DFT results

crystal; space group; method; formation energy per atom [eV atom⁻¹]
tetragonal Zr2AlSi2; P4/mbm; r2SCAN; -0.69